We ran DFT-r2SCAN on Co replacing Mg in MgVO₃ [#63] (sublattice concentration 1/6) and found that its ΔE_sub is 4.00 eV.

We ran DFT-PBEsol on Si replacing P (site 3 of 3) in In₂NP [#8] (sublattice concentration 1/9) and found that its ΔE_sub is 1.67 eV.

We ran HISS on K₂CdCl₄ [#12] and found that its calculated smallest valence-to-conduction band gap at the same k-point is 6.059 eV.

When RuPt₂Au [#166] is calculated with PET-OMAD-S (machine-learned potential), the Hill shear modulus is 71.11 GPa, the Young's modulus (Voigt–Reuss–Hill average) is 194.4 GPa, the second-order elastic constant C11 is 373.0 GPa, the second-order elastic constant C12 is 207.3 GPa, the second-order elastic constant C13 is 166.3 GPa and the second-order elastic constant C33 is 363.1 GPa.

We ran SOGGA on Pd₅Pt₃Si [#44] (remark: doubtful: the cell and its end members may not have kept one structure) and found that its formation energy referenced to the I4/mmm phases of Pd₈Si and Pt₈Si is -10.33 meV per atom.

When Zr₆NbBi [#38] is calculated with vdW-DF2, the average volume per atom is 24.3 A^3/atom.

When a (001)-oriented ZrTiN₂ surface [#141] (10.9 Å thick film) is calculated with SCAN+rVV10 (remark: doubtful: it includes the strain energy of another functional's geometry), the specific surface energy is 1.73 J/m2.

When neutral Au on the Ag site in AuAg [#164] (36-atom cell, Au-rich growth conditions) is calculated with DFT-r2SCAN, the energy of formation is -0.15 eV.

When GdNiPd3In [R3m] is calculated with SevenNet-0 (machine-learned potential), the Θ_D (elastic) is 218.7 K.

When Co2CuAl3 [P4/mmm] is calculated with MS1 (remark: doubtful: the cells may be in different spin or electronic states, so their differences needn't come from the stated change), the electronic density of states near the Fermi level (within about 0.2 eV) is 0.352 states/eV per atom.

We ran DFT-r2SCAN on Cd₂Si₂AsP₃ [#5] and found that its ε_∞ (isotropic average) is 10.01 and its zero-frequency electronic refractive index (directional average) is 3.164.

We ran DFT-PBEsol on a (0001) film of Ti2VMo2 (about 14 Å thick (on the ordered crystal's own axes), with Nb for the outermost Ti) and found that its electronic density of states near the Fermi level (within about 0.2 eV) is 1.195 states/eV per atom.

When the neutral Zr vacancy in Zr₂Ru₃PdSi₃ [#38] (36-atom simulation cell) is calculated with DFT-PBEsol, the electronic density of states near the Fermi level (within about 0.4 eV) is 0.568 states/eV per atom.

When TiSe [#62] is calculated with mTASK, the calculated energy band gap is 0.00 eV.

We ran DFT (LDA) on La₂Pt₂Mg [#127] and found that its enthalpy of formation is -0.94 eV per atom.

We ran DFT-r2SCAN on neutral Ru on the Pt site in Ru₂CoPtAl₄ [#65] (32-atom simulation cell) and found that its avg. 1NN radial relaxation around the defect (+ outward, − inward) is -0.015 Å and its largest host-atom relaxation distance is 0.047 Å.

When a (110)-oriented TaPt surface [#123] (9.9 Å thick film) is calculated with DFT-HSE06, the calculated energy band gap is 0.00 eV. In the lab, bulk TaPt (phase not stated) shows a band gap of 0 eV (a metal, no gap).

We ran DFT-PBEsol on a (010)-oriented Bi₂S₂Se surface [#71] (5.5 Å thick film) and found that its IP is 5.36 eV.

We ran DFT-PBEsol on the (10-10) surface of MnPdS2 [R-3m] (4.5 Å film) and found that its average distance from each atom to its closest neighbor is 2.212 Å, its slab thickness between the outermost nuclei is 3.458 Å and its minimum interatomic distance is 2.166 Å.

We ran SevenNet-l3i5 (machine-learned potential) on neutral Re on the Zr site in a sheet of ZrReS₄ (pure-element reservoirs, 36-atom supercell) and found that its energy of formation is 2.24 eV.

We ran DFT-PBEsol on a (100)-oriented Cd₃Hg₂S₄Se surface [#119] (6.3 Å thick film) and found that its electron affinity (EA) is 4.40 eV.

When the neutral Nb vacancy (site 3 of 4) in Ta₂Nb₄C₃ [#8] (pure-element reservoirs, 27-atom supercell) is calculated with r²SCAN+SOC (remark: doubtful: it includes the strain energy of another functional's geometry), the energy of formation is 5.06 eV.

We ran PET-OMat-S (machine-learned potential) on Ti substituting for Si in Y5Si3 [P63/mcm] (1 in 12) and found that its ΔE_sub is 3.44 eV.

We ran DFT-PBEsol on a (10-10)-oriented Zr₂MoB₆ surface [#191] (9.3 Å thick film) and found that its electronic density of states near the Fermi level (within about 0.2 eV) is 0.282 states/eV per atom.